DFT results

When Mn2InTaO6 [R3] is calculated with r2SCANh, the calculated band gap is 3.33 eV.